First-principles data

## HF$_{2}$⁻-induced cleavage of the Si-C bond of SiF$_{3}$-CH$_{2}$OH in water (cluster model of an as-deposited or plasma-treated low-k film), 3 further explicit waters, etchant at 1 mol/L, associative path
LC-ωPBE-D3(BJ)/SMD//B3LYP-D4 results
remark: this method missed its lab check
ΔG of the reactant complex vs. separated reactants (25 °C): 29.5 kJ/mol
G(first intermediate, adduct) − G(separated reactants) at 25 °C: -15.3 kJ/mol
G(TS2) − G(separated reactants) for the Si–F bond-forming and H-transfer step at 25 °C: 10.2 kJ/mol
relative Gibbs energy of the adduct INT2 (25 °C, separated reactants as zero): -0.3 kJ/mol
Gibbs free energy of TS3 relative to separated reactants, Si-C cleavage with H transfer, at 25 °C: 96.2 kJ/mol
Gibbs free energy change from the separated reactants to the product complex at 25 °C: -118.2 kJ/mol